Simulation summary

tetragonal MgRb₂Cl₂Br₂(1 0 0) surface [I4/mmm], 7.5 Å film by GGA-PBEsol -> E_vac − E_VBM 5.64 eV
tetragonal Ti-Zn compound Ti₈Zn(0 0 1) surface [I4/mmm], 3.9 Å film by HSE -> E_vac − E_VBM 3.73 eV